With r²SCAN+rVV10, we obtain for a free-standing (0001) film of 6 cation layers cut from wurtzite (P63mc) ZnO (2×2 cell, with 1 × (Cl⁻ added on the positive face and H⁺ added on the negative face) per 36 Å² cell) (remark: not checked against measurements; unsure, as the film's gap is nearly or fully closed in r2SCAN+rVV10; rough) an energy of an S = 1 state with respect to the S = 0 state of 2.0 eV.